First-principles data

Formula & Space group & System & Theory & Remark & Result \\
\hline
short-circuited TiN(111)/wz-Al$_{0.67}$Sc$_{0.33}$N(0001)/TiN(111) heterostructure with each electrode terminated by its Ti plane & - & 8 cation planes thick, ordered alloy with zigzag chains of the rarer cation, rock-salt TiN strained to fit the film, abrupt single-domain model, with 1/3 H added for each outermost cation at its top interface & RPBE on r2SCAN+rVV10 geometries & not checked against measurements; the electrode is strained by up to 5.6%; such voltages were far off in lab checks, mostly with the wrong sign & built-in potential V$_{bi}$ (n-type Schottky barrier at the top electrode minus that at the bottom, at D = 0) -0.11 V \\
orthorhombic TiSi$_{2}$ & Fddd & calcium diffusing by the vacancy mechanism, substitutional on the Si site, paired with V_Si, lattice parameters a < b < c & RPBE on r2SCAN geometries & not checked against measurements; activation energies built on it missed their lab check & energy barrier for migration parallel to [1-10] 1.70 eV; upper limit on the migration energy for diffusion in all three dimensions 1.76 eV; energy of the highest solute–vacancy exchange transition state above the lowest-energy solute–vacancy pair 1.70 eV \\
zinc-blende GeSi & F-43m & Ir on Si's site, ordered model, charge +1, no free-carrier scattering & r2SCAN + T-matrix and Boltzmann transport & this method missed its lab check on dopants that give free carriers; the real, disordered material conducts heat much less well & critical defect concentration for a 10% drop in κ$_{L}$ at room temperature 9.7e+17 per cm³; critical defect concentration for a 50% drop in κ$_{L}$ at room temperature 2.6e+19 per cm³ \\
sinoite (Si$_{2}$N$_{2}$O) & - & cobalt substituting for silicon, charge -1, spin 2, about C1 symmetry, nucleus: Si with 1 O at 1.63 Å and 3 N at 1.68 to 1.73 Å, 3.01 Å from the atom with the most spin & PBEsol on HSE06 geometries & - & Voronoi spin population of the atom 0.014 electrons \\
(001)-(2×1) surface of Si, clean away from the reaction site & - & reaction SiHCl2* → SiHCl* + Cl* (decomposition of an adsorbed fragment; the group's Cl moves to a surface Si atom that is bonded to its site, and its Si atom bonds to a surface Si atom that is bonded to its site) at neighbouring atoms of two dimers in one row (Si-SiHCl2 and Si-H), surface cell area 2.36 nm² & r2SCAN+rVV10 & the reference surface isn't in its lowest form; the reference surface relaxed to a lower form & formed Cl-Si bond length in the final state (FS) 2.09 Å; d_Si-Si (new bond, final state) 2.35 Å \\
the reaction SiH2Cl2* → SiHCl2* + H* on Si-terminated NbSi2(10-12) precovered with 5.2 I per nm² & - & 1.53 nm² cell & optB88-vdW//rev-vdW-DF2 & the same calculation in rev-vdW-DF2 missed its lab check on clean surfaces' barriers; the layer rearranges into a higher form than its reference, and a lower one may exist; the barrier may be far too high, as the top wasn't joined to the reactant; any barrier to entering the layer is left out; no saddle, as the path falls straight to the products & top of the proposed energy profile, with the gas-phase reactant as the zero of energy -0.12 eV \\
amorphous Ga-Zn oxide (Ga:Zn = 1:2) & - & H atom (neighbours Zn at 1.60 Å (which has 4 O), Zn at 1.97 Å (4 O); nearest O at 2.40 and 2.69 Å) at interstitial H (charge -1; as H on metal; nearest metals Zn at 1.6 Å, Zn at 2.0 Å, Zn at 2.4 Å, Ga at 2.5 Å and Ga at 2.9 Å) & LAK on r2SCAN geometries & such values missed their lab check, which had only other elements; a learned potential made the glass; usually not the lowest form at this charge; includes a lasting rearrangement of the glass & ²H quadrupole coupling constant C_Q 0.056 MHz; quadrupolar asymmetry parameter η$_{Q}$ 0.30 \\
beta-Ga$_{2}$O$_{3}$ & - & pair made of lithium substituting for gallium and zinc substituting for gallium, charge 0, spin 1/2, on the Ga site with 4 O at a mean 1.84 Å and the Ga site with 4 O at a mean 1.84 Å, about C1 symmetry, nucleus: Ga with 4 O at 1.82 to 1.87 Å, 1.87 Å from the atom with the most spin & r2SCAN on HSE06 geometries & the isotropic part lacks core polarization; in a test radical the isotropic part was over 25% off the all-electron value & isotropic hyperfine parameter a(⁶⁹Ga) -77.2 MHz; axial hyperfine coupling constant b of ⁶⁹Ga (with A∥ = a + 2b) 1.44 MHz \\
PH$_{3}$ adsorbate on fluorinated MgO(111), σ(bridging F) = 13.1 nm⁻² & - & adsorbed without dissociation, 1.09/nm² & RPBE-D3//r2SCAN+rVV10 & not checked against measurements & E$_{ads}$ (negative for stable adsorption) -0.19 eV \\
gaseous SiH2(PH3) & - & name: dihydrido(phosphine)silicon & binary-encounter-Bethe (BEB) theory on G0W0 levels//ωB97X-D3(BJ) & not checked against measurements & energy of the electron-impact ionisation cross-section maximum 54 eV \\
unsupported 6-cation-layer Hf$_{0.5}$Zr$_{0.5}$O$_{2}$ (001) slab cleaved from the monoclinic P21/c phase & - & 2×1 cell with Hf and Zr in alternating planes, unpassivated surfaces, 2 Lu replacing Hf and 1 O vacancy per 53-Å² cell, dopants centrally placed & one-shot HSE06 on r2SCAN+rVV10 orbitals and geometries & not checked against measurements; the k-mesh can miss a band edge; 4f levels left out & IP (face with the higher vacuum level prior to doping) 8.76 eV; IP (face with the lower vacuum level prior to doping) 8.11 eV; EA on the side with the higher vacuum level before dopant incorporation 3.48 eV; electron affinity of the surface that had the lower vacuum level before doping 2.84 eV; computed bandgap energy (counting any surface states) 5.27 eV \\
amorphous SiO2 with 4.1 OH per nm² & - & band of the Si-O stretch of OH bonded to Si (the higher in wavenumber of 2 such; one mode per cell) at the reacting site before the step O-H* + O-HfBr3* → (O)2HfBr2* + HBr (earlier: HfBr4 binds at O-H and loses Br as HBr), 1.5 nm² cell & rev-vdW-DF2 & not checked against measurements; one small patch, and a learned potential made the glass & IR intensity per cell with the field normal to the surface 23 km/mol \\
[MoO(C$_{4}$H$_{4}$O$_{6}$)(OH)(H$_{2}$O)$_{2}$] species in an aqueous medium & - & distorted octahedral, doublet, ligand bound by 1 alcohol O and 1 carboxyl O, protonated at alcohol O and carboxyl O; ligand, in any protonation state: L-tartrate & B3LYP-D4/C-PCM with no outer waters & - & bond length between Mo and the ligand's alcohol O 1.976 Å; Mo–O(carboxyl) distance 2.024 Å; Mo–oxo bond length 1.685 Å; Mo–OH bond length 1.952 Å; r$_{min}$(Mo–O$_{water}$) 2.193 Å; maximum Mo–O(water) bond length 2.318 Å \\
HfZrO$_{4}$ & Pc & pair made of gallium substituting for hafnium and titanium substituting for hafnium, polar orthorhombic phase, Hf and Zr in alternate (001) planes, charge 0, spin 1/2, about C1 symmetry, nucleus: Ti with 7 O at 1.85 to 2.38 Å, part of the defect, 1.85 Å from the atom with the most spin & HSE06 hybrid DFT & transition-metal guests' couplings missed their lab check; a lower, rearranged state exists; much of the isotropic part may be the PAW potential's error; the orbital term is left out, and may be large & principal value of A(⁴⁷Ti) with the smallest magnitude 3.62 MHz; intermediate-magnitude principal value of the ⁴⁷Ti hyperfine tensor 3.76 MHz; principal value of A(⁴⁷Ti) with the largest magnitude 4.43 MHz; core contribution to A$_{iso}$(⁴⁷Ti) -1.96 MHz \\
wurtzite BeO & P63mc & Li on Be's site next to a vacancy of O, in its lowest form at each charge & r2SCAN meta-GGA & not checked against measurements & defect relaxation volume in charge state -1 at E$_{F}$ = E$_{VBM}$ 2.3 Å^3; trace of the relaxation volume tensor for q = -1, E$_{F}$ at the CBM -5.6 Å^3; linear strain dependence of the formation energy under in-plane biaxial tension on (001), defect charge -1, Fermi level pinned at the valence band edge -127 meV/%; strain derivative of the defect formation energy for uniaxial stress along [100] (tensile strain positive), charge state -1, E$_{F}$ at the VBM, minimum over defect orientations -52 meV/%; max ∂E$_{form}$/∂ε for [100] uniaxial stress, tension positive, maximum taken over orientations, charge state q = -1, ε$_{F}$ = VBM -39 meV/% \\
α-quartz GeO$_{2}$ & P3$_{1}$21 & pair made of aluminum substituting for germanium and phosphorus substituting for germanium, charge 0, C1 symmetry, local vibrational mode: the highest of 12, mainly a stretch of O-P & r2SCAN meta-GGA & its lab check passed, but had no case like this & harmonic vibrational wavenumber 1181 cm^-1; harmonic wavenumber after ¹⁶O → ¹⁸O isotopic substitution of one oxygen atom 1.50 Å from the defect's phosphorus 1143 cm^-1 \\